## NaGaSb4 (Pnma), (001) surface
r2SCAN+rVV10 results
E_surf: 0.5 J/m2